{"formula": "amorphous oxide with a metal composition of In:Ga:Zn = 2:1:1", "case": "O atom (bonded to 1 In, 1 Ga and 1 Zn; 2.95 Å from the defect) at interstitial H (charge -1; as a hydroxyl; nearest metals Zn at 2.5 Å, Zn at 2.6 Å, Ga at 2.7 Å, In at 2.8 Å and Ga at 3.0 Å)", "xc": "HSE06 on r2SCAN geometries", "remark": "such values missed their lab check; a learned potential made the glass; the structure isn't a minimum in HSE06; metals trap two of the electrons, and in HSE06 such forms are almost never as stable as charge +1; includes a lasting rearrangement of the glass", "oxygen-17 quadrupolar coupling C_Q [MHz]": 4.18}
{"formula": "a-In-Ga-O (cation ratio In:Ga = 1:5)", "case": "O atom (bonded to 1 In and 3 Ga at 1.86 to 2.54 Å), defect-free, quenched sample 2", "xc": "r2SCAN with semicore states", "remark": "such values missed their lab check; a learned potential made the glass", "oxygen-17 quadrupolar coupling C_Q [MHz]": -2.22}
{"formula": "amorphous InGaZnO4 cooled from the melt at 270 K/ps", "case": "O atom (bonded to 1 In, 1 Ga and 1 Zn; to 1 In, 1 Ga and 2 Zn without the defect; 2.71 Å from the defect) at an O vacancy (charge +2; the missing O was bonded to 3 In and 1 Ga; nearest metals In at 2.0 Å, In at 2.2 Å, Ga at 2.8 Å, In at 2.8 Å and In at 3.5 Å)", "xc": "LAK on r2SCAN geometries", "remark": "such values missed their lab check; a learned potential made the glass; the structure isn't a minimum in HSE06; includes a lasting rearrangement of the glass", "oxygen-17 quadrupolar coupling C_Q [MHz]": 3.12}
{"formula": "a-In-Zn-O (cation ratio In:Zn = 1:1)", "case": "O atom (bonded to 4 Zn at 1.89 to 1.98 Å), defect-free, quenched sample 1", "xc": "r2SCAN with semicore states", "remark": "such values missed their lab check; a learned potential made the glass", "oxygen-17 quadrupolar coupling C_Q [MHz]": 2.06}
{"formula": "a-In-Ga-O (cation ratio In:Ga = 1:1)", "case": "O atom (bonded to 2 In and 1 Ga at 1.86 to 2.22 Å), defect-free, quenched sample 2", "xc": "LAK on r2SCAN geometries", "remark": "such values missed their lab check; a learned potential made the glass", "oxygen-17 quadrupolar coupling C_Q [MHz]": 4.88}
{"formula": "amorphous oxide with a metal composition of In:Ga:Zn = 5:1:3", "case": "O atom (bonded to 2 In and 2 Zn; 3.61 Å from the defect) at an O vacancy holding two H (charge +2; as one H on metal and a hydroxyl; the missing O was bonded to 3 In and 1 Zn; nearest metals In at 2.0 Å, In at 2.5 Å, In at 2.6 Å, Zn at 2.6 Å and In at 3.6 Å)", "xc": "r²SCAN", "remark": "such values missed their lab check; a learned potential made the glass", "oxygen-17 quadrupolar coupling C_Q [MHz]": 2.56, "electric field gradient asymmetry parameter": 0.43}
{"formula": "a-Ga-Zn-O (cation ratio Ga:Zn = 1:5)", "case": "O atom (bonded to 4 Zn; 3.01 Å from the defect) at an O vacancy (charge 0; the missing O was bonded to 1 Ga and 3 Zn; nearest metals Zn at 1.3 Å, Zn at 1.6 Å, Zn at 1.8 Å, Ga at 2.3 Å and Zn at 3.3 Å)", "xc": "LAK on r2SCAN geometries", "remark": "such values missed their lab check; a learned potential made the glass", "oxygen-17 quadrupolar coupling C_Q [MHz]": 1.77}
{"formula": "amorphous In-Ga-Zn oxide (In:Ga:Zn = 1:2:1)", "case": "O atom (bonded to 2 Ga and 2 Zn at 1.87 to 2.15 Å), defect-free, quenched sample 4", "xc": "r²SCAN", "remark": "such values missed their lab check; a learned potential made the glass", "oxygen-17 quadrupolar coupling C_Q [MHz]": -3.80, "electric field gradient asymmetry parameter": 0.86}
{"formula": "amorphous oxide with a metal composition of In:Ga:Zn = 1:3:2", "case": "O atom (bonded to 1 In, 1 Ga and 1 Zn at 1.85 to 2.14 Å), defect-free, quenched sample 1", "xc": "r²SCAN", "remark": "such values missed their lab check; a learned potential made the glass", "oxygen-17 quadrupolar coupling C_Q [MHz]": 4.74, "electric field gradient asymmetry parameter": 0.77}
{"formula": "amorphous oxide with a metal composition of In:Ga:Zn = 1:1:2", "case": "O atom (bonded to 1 Ga and 2 Zn; to 1 In, 1 Ga and 2 Zn without the defect; 2.70 Å from the defect) at an O vacancy holding two H (charge 0; as two H on metals; the missing O was bonded to 3 In and 1 Zn; nearest metals In at 2.1 Å, Zn at 2.3 Å, In at 2.5 Å, In at 2.6 Å and Zn at 3.4 Å)", "xc": "r²SCAN", "remark": "such values missed their lab check; a learned potential made the glass; includes a lasting rearrangement of the glass", "oxygen-17 quadrupolar coupling C_Q [MHz]": 5.65, "electric field gradient asymmetry parameter": 0.29}
{"formula": "amorphous oxide with a metal composition of In:Ga:Zn = 4:1:1", "case": "O atom (bonded to 1 In and 2 Ga; to 2 In and 2 Ga without the defect; 3.56 Å from the defect) at an O vacancy holding two H (charge 0; as two H on metals; the missing O was bonded to 3 In and 1 Ga; nearest metals In at 2.2 Å, In at 2.2 Å, In at 2.2 Å, Ga at 2.3 Å and In at 3.1 Å)", "xc": "LAK on r2SCAN geometries", "remark": "such values missed their lab check; a learned potential made the glass", "oxygen-17 quadrupolar coupling C_Q [MHz]": 4.27}
{"formula": "a-In-Ga-O (cation ratio In:Ga = 1:2)", "case": "O atom (bonded to 3 Ga at 1.85 to 1.94 Å), defect-free, quenched sample 1", "xc": "LAK on r2SCAN geometries", "remark": "such values missed their lab check; a learned potential made the glass", "oxygen-17 quadrupolar coupling C_Q [MHz]": 6.11}